Calculated properties

Task: estimate the r2SCAN+rVV10 with HSE06 band edges result for a TaN(100) (Fm3̄m)/Si₃N₄(101̄0) (P31c) stack (remark: this method failed a lab check: a barrier's change between two metals on one substrate).
Answer: n-type Schottky barrier 3.56 eV and p-type Schottky barrier 2.58 eV

Task: estimate the r2SCAN with HSE06 band edges result for the InGaP₂(001)/Zr interface (remark: this method failed a lab check: a barrier's change between two contacts on one III–V crystal; this method failed a lab check: a barrier's change between two nitrides or other such compounds on Si or Ge).
Answer: n-type Schottky barrier 0.557 eV and p-type Schottky barrier 1.18 eV

Q: What does r2SCAN+rVV10 with HSE06 band edges give for Pm-3m PdCu3(110) on F-43m AgI(110) (remark: this method failed a lab check: a barrier's change between two metals on one substrate)?
A: The n-type Schottky barrier is 2.21 eV and the p-type Schottky barrier is 0.0657 eV.

Task: estimate the r2SCAN+rVV10 with HSE06 band edges result for an Y₅Si₃(101̄0) (P6₃/mcm)/BaZrO₃(100) (Pm3̄m) stack (remark: this method failed a lab check: a barrier's change between two metals on one substrate).
Answer: n-type Schottky barrier 0.363 eV and p-type Schottky barrier 4.32 eV

Q: What does r2SCAN+rVV10 with HSE06 band edges give for a HoRh(110) (Pm3̄m)/CdF₂(110) (Fm3̄m) stack, coincidence cell 2 (remark: this method failed a lab check: a barrier's change between two metals on one substrate; 4f levels left out)?
A: The n-type Schottky barrier is -0.0675 eV and the p-type Schottky barrier is 5.29 eV.

Q: What does r2SCAN+rVV10 with HSE06 band edges give for YF₃(010) with a V(110) overlayer?
A: The n-type Schottky barrier is 3.29 eV.

Task: estimate the r2SCAN with HSE06 band edges result for CaSi on CdSe(0001) (remark: this method failed a lab check: a barrier's change between two contacts on one III–V crystal; this method failed a lab check: a barrier's change between two nitrides or other such compounds on Si or Ge).
Answer: n-type Schottky barrier -1.42 eV and p-type Schottky barrier 2.83 eV

Q: What does r2SCAN+rVV10 with HSE06 band edges give for a CaAg(010) (Cmcm)/AlGaN₂(110) (Pmc2₁) [wurtzite (10-10)] stack (remark: this method failed a lab check: a barrier's change between two metals on one substrate)?
A: The n-type Schottky barrier is 1.64 eV and the p-type Schottky barrier is 2.75 eV.

Q: What does r2SCAN+rVV10 with HSE06 band edges give for a Ta₃Al₂C(100) (P4₁32)/In₂O₃(100) (Ia3̄) stack (remark: this method failed a lab check: a barrier's change between two metals on one substrate)?
A: The n-type Schottky barrier is -0.506 eV and the p-type Schottky barrier is 3.11 eV.

Q: What does r2SCAN+rVV10 with HSE06 band edges give for a Pt(100) (Fm3̄m)/NaCl(100) (Fm3̄m) stack, coincidence cell 2 (remark: this method failed a lab check: a barrier's change between two metals on one substrate)?
A: The n-type Schottky barrier is 2.77 eV and the p-type Schottky barrier is 3.91 eV.

Q: What does r2SCAN+rVV10 with HSE06 band edges give for a Cr₃C₂(100) (Pnma)/SrHfO₃(010) (Pnma) stack (remark: this method failed a lab check: a barrier's change between two metals on one substrate)?
A: The n-type Schottky barrier is 2.01 eV and the p-type Schottky barrier is 3.73 eV.

Q: What does r2SCAN+rVV10 with HSE06 band edges give for Fm-3m Ir(110) on P63mc AlN(11-20) (remark: this method failed a lab check: a barrier's change between two metals on one substrate)?
A: The n-type Schottky barrier is 3.14 eV and the p-type Schottky barrier is 2.51 eV.

Task: estimate the r2SCAN+rVV10 with HSE06 band edges result for an In(110) (I4/mmm)/CaMnO₃(010) (Pnma) stack (remark: this method failed a lab check: a barrier's change between two metals on one substrate).
Answer: n-type Schottky barrier -0.275 eV and p-type Schottky barrier 2.19 eV

Q: What does r2SCAN+rVV10 with HSE06 band edges give for a Pt(111) (Fm3̄m)/Cu₃PSe₄(010) (Pmn2₁) stack (remark: this method failed a lab check: a barrier's change between two metals on one substrate)?
A: The n-type Schottky barrier is 0.550 eV and the p-type Schottky barrier is 0.521 eV.

Task: estimate the r2SCAN+rVV10 with HSE06 band edges result for a TiSb₂(110) (I4/mcm)/AlGaN₂(100) (Pmc2₁) [wurtzite (11-20)] stack (remark: this method failed a lab check: a barrier's change between two metals on one substrate).
Answer: n-type Schottky barrier 1.41 eV and p-type Schottky barrier 2.98 eV

Q: What does r2SCAN+rVV10 with HSE06 band edges give for a Nb(110) (Im3̄m)/GeS(100) (Pnma) stack (remark: this method failed a lab check: a barrier's change between two metals on one substrate)?
A: The n-type Schottky barrier is 0.918 eV and the p-type Schottky barrier is 0.771 eV.